Within HSE06, Er on Pb's site in Pb2ZrTiO6 (R3m) (on the 3a site with 9 O neighbours at a mean 2.77 Å) (remark: a further charge may be stable; this method missed its lab check) is found to have an upper limit of the stable charge-state range of 1 e and a lowest thermodynamically stable charge state of 0.00 e.

Within DD-RSH-CAM, Cd-site Re (Re_Cd) in cubic CdTe (remark: a charge may not be stable; a further charge may be stable) is found to have an upper limit of the stable charge-state range of 2 e.

A Mn interstitial defect (Mn_i) in Al4Sb3As (P-43m) (ordered alloy) was studied in r2SCAN+rVV10 with HSE06 band edges (remark: a lower state may be missing; a further charge may be stable), where its upper limit of the stable charge-state range equals 2 e and its lowest thermodynamically stable charge state equals 0.00 e.

Within r2SCAN with HSE06 band edges, Mg-site Ge (Ge_Mg) in Zn3MgSe4 (P-43m) (ordered alloy) is found to have an upper limit of the stable charge-state range of 2 e and a lowest thermodynamically stable charge state of 0.00 e.

Within r2SCAN with HSE06 band edges, a N interstitial defect (N_i) in cubic La2O3 (remark: a lower state may be missing; a further charge may be stable) is found to have an upper limit of the stable charge-state range of 3 e and a lowest thermodynamically stable charge state of -3 e.

Al-site Sr (Sr_Al) in zinc-blende AlSb was studied in HSE06 (remark: a charge may not be stable; not checked against measurements), where its upper limit of the stable charge-state range equals 1 e.

Within DD-RSH-CAM, Mg-site Ba (Ba_Mg) in sellaite (MgF2) (remark: a further charge may be stable) is found to have an upper limit of the stable charge-state range of 1 e and a lowest thermodynamically stable charge state of 0.00 e.

Sb-site Ca (Ca_Sb) in stibnite Sb2S3 (Pnma) (Wyckoff 4c, CN = 6 (S), d_avg = 2.84 Å) was studied in HSE06 (remark: a lower state may be missing; not checked against measurements), where its upper limit of the stable charge-state range equals 1 e and its lowest thermodynamically stable charge state equals -1 e.

Nb-site Sr (Sr_Nb) in rhombohedral NbLiO3 (R3c) was studied in DD-RSH-CAM, where its upper limit of the stable charge-state range equals 3 e and its lowest thermodynamically stable charge state equals -3 e.

Within r2SCAN with HSE06 band edges, Nb-site B (B_Nb) in B-Nb2O5 (remark: a further charge may be stable) is found to have an upper limit of the stable charge-state range of 3 e and a lowest thermodynamically stable charge state of -2 e.

Bi-site Ta (Ta_Bi) in alpha-Bi2Te3 was studied in DD-RSH-CAM (remark: this method missed its lab check), where its upper limit of the stable charge-state range equals 2 e and its lowest thermodynamically stable charge state equals 0.00 e.

Within DD-RSH-CAM, Mg-site Rh (Rh_Mg) in ZnMgSe2 (P-4m2) (ordered alloy) (remark: a charge may not be stable) is found to have an upper limit of the stable charge-state range of 2 e.

Se-site P (P_Se) in rhombohedral Bi2Se3 (R-3m) (Wyckoff 6c, CN = 3 (Bi), d_avg = 2.85 Å) was studied in DD-RSH-CAM (remark: a further charge may be stable; a charge may not be stable; this method missed its lab check), where its upper limit of the stable charge-state range equals 5 e and its lowest thermodynamically stable charge state equals -1 e.

Within DD-RSH-CAM, Cl on As's site in InAl3As4 (P-43m) (an ordered alloy) is found to have an upper limit of the stable charge-state range of 2 e and a lowest thermodynamically stable charge state of 0.00 e.

Within r2SCAN with HSE06 band edges, a N interstitial defect (N_i) in Al3GaP4 (P-43m) (ordered alloy) (remark: a lower state may be missing; a charge may not be stable) is found to have an upper limit of the stable charge-state range of 2 e.

Within r2SCAN with HSE06 band edges, S-site Cl (Cl_S) in Zn4SeS3 (P-43m) (ordered alloy) (remark: this method missed its lab check) is found to have an upper limit of the stable charge-state range of 1 e and a lowest thermodynamically stable charge state of -1 e.

Within HSE06, Si-site Cd (Cd_Si) in hafnon (HfSiO4) (remark: a further charge may be stable) is found to have an upper limit of the stable charge-state range of 2 e and a lowest thermodynamically stable charge state of -4 e.

Within DD-RSH-CAM, an Ag interstitial defect (Ag_i) in monoclinic As2Te3 (remark: a lower state may be missing; a further charge may be stable; this method missed its lab check) is found to have an upper limit of the stable charge-state range of 1 e and a lowest thermodynamically stable charge state of 0.00 e.

Within DD-RSH-CAM, Te-site Y (Y_Te) in α-TeO2 (P41212) (remark: a further charge may be stable; this method missed its lab check) is found to have an upper limit of the stable charge-state range of 3 e and a lowest thermodynamically stable charge state of -1 e.

Within r2SCAN with HSE06 band edges, Al-site Co (Co_Al) in Al3InP4 (P-43m) (ordered alloy) (remark: this method missed its lab check) is found to have an upper limit of the stable charge-state range of 1 e and a lowest thermodynamically stable charge state of -1 e.

Within HSE06, Fe on Ga's site in Ga7AlAs8 (F-43m) (an ordered alloy, on the 24g site with 4 As neighbours at a mean 2.46 Å) (remark: this method missed its lab check) is found to have an upper limit of the stable charge-state range of 0.00 e and a lowest thermodynamically stable charge state of -1 e.

Ge-site Be (Be_Ge) in alpha-quartz GeO2 was studied in r2SCAN with HSE06 band edges (remark: a further charge may be stable), where its upper limit of the stable charge-state range equals 3 e and its lowest thermodynamically stable charge state equals -2 e.

Within HSE06, P-site H (H_P) in AlInP2 (P-4m2) is found to have an upper limit of the stable charge-state range of 2 e.

A substitutional K impurity at the Ti site in tausonite (TiSrO₃) was studied in r2SCAN with HSE06 band edges (remark: a further charge may be stable), where its upper limit of the stable charge-state range equals -1 e and its lowest thermodynamically stable charge state equals -3 e.